| Formula | Symmetry | Theory | Result |
|---|---|---|---|
| MnAlSi | I4mm | SevenNet-0 (machine-learned potential) | elastic modulus C44 89.65 GPa; ν (Hill average) 0.346; polycrystalline P-wave velocity 6.853 km/s; vt (polycrystal) 3.321 km/s; θD^el 481.3 K |
| CaZrIr2 | P4/mmm | PET-OMAD-S (machine-learned potential) | elastic modulus C44 61.64 GPa; ν (Hill average) 0.310; polycrystalline P-wave velocity 4.128 km/s; vt (polycrystal) 2.166 km/s; θD^el 273.6 K |
| trigonal HfMo3V8 | P3m1 | PET-OMat-S (machine-learned potential) | elastic modulus C44 54.34 GPa; maximum phonon frequency at Γ (simulation cell) 383.5 cm⁻¹; ν (Hill average) 0.353; polycrystalline P-wave velocity 5.679 km/s; vt (polycrystal) 2.704 km/s; θD^el 368.6 K |
| rhombohedral FeNi5Pt | R3m | EAM (force field) | elastic modulus C44 57.49 GPa; ν (Hill average) 0.332 |
| trigonal S7Se3Sn4Ti | P3m1 | MACE-MPA-0+D3(BJ) (machine-learned potential) | elastic modulus C44 10.90 GPa; ν (Hill average) 0.248 |
| Ca4Cu | P-421c | SevenNet-l3i5 (machine-learned potential) | elastic modulus C44 6.23 GPa; ν (Hill average) 0.321 |
| tetragonal AlInN4Sc2 | P4/mmm | MACE-MPA-0+D3(BJ) (machine-learned potential) | elastic modulus C44 133.5 GPa; ν (Hill average) 0.238; polycrystalline P-wave velocity 8.471 km/s; vt (polycrystal) 4.965 km/s; θD^el 736.9 K |
| rhombohedral As8IrPd3 | R-3 | PET-MAD-S 1.6 (machine-learned potential) | elastic modulus C44 75.81 GPa; ν (Hill average) 0.279; polycrystalline P-wave velocity 4.974 km/s; vt (polycrystal) 2.756 km/s; θD^el 347.3 K |
| tetragonal Ag2SrZn2 | P4/nmm | PET-OMat-S (machine-learned potential) | elastic modulus C44 14.13 GPa; ν (Hill average) 0.398; polycrystalline P-wave velocity 3.151 km/s; vt (polycrystal) 1.296 km/s; θD^el 154.6 K |
| tetragonal AlGe4La2Zn3 | P-4m2 | PET-MAD-S 1.6 (machine-learned potential) | elastic modulus C44 37.19 GPa; ν (Hill average) 0.367 |
| Ta2MoZn2 | P4/mbm | PET-OMAD-S (machine-learned potential) | elastic modulus C44 123.4 GPa; maximum phonon frequency at Γ (simulation cell) 325.6 cm⁻¹; ν (Hill average) 0.335; polycrystalline P-wave velocity 4.826 km/s; vt (polycrystal) 2.406 km/s; θD^el 323.7 K |
| Ti3Ir2Zn3 | P-62m | MACE-MPA-0 (machine-learned potential) | elastic modulus C44 53.44 GPa; ν (Hill average) 0.330; polycrystalline P-wave velocity 4.230 km/s; vt (polycrystal) 2.130 km/s; θD^el 284.2 K |
| trigonal AgAl4Cu | P3m1 | EAM (force field) | elastic modulus C44 30.05 GPa; ν (Hill average) 0.348; polycrystalline P-wave velocity 5.345 km/s; vt (polycrystal) 2.583 km/s; θD^el 343.2 K |
| tetragonal Al2Ba12Zn | I4/m | PET-OMAD-S (machine-learned potential) | elastic modulus C44 10.21 GPa; maximum phonon frequency at Γ (simulation cell) 172.7 cm⁻¹; mixing energy relative to Ba4Al and Ba4Zn in the I4/m structure 0.378 meV per atom; ν (Hill average) 0.196; polycrystalline P-wave velocity 2.153 km/s; vt (polycrystal) 1.324 km/s |
| tetragonal AlAu2InTe4 | I-42m | PBEsol | elastic modulus C44 23.43 GPa; maximum phonon frequency at Γ (simulation cell) 303.4 cm⁻¹; ν (Hill average) 0.360; polycrystalline P-wave velocity 3.274 km/s; vt (polycrystal) 1.530 km/s; θD^el 163.2 K |
| VCo4Al5 | P4/mmm | SevenNet-0 (machine-learned potential) | elastic modulus C44 92.10 GPa; ν (Hill average) 0.342; polycrystalline P-wave velocity 6.715 km/s; vt (polycrystal) 3.287 km/s; θD^el 476.7 K |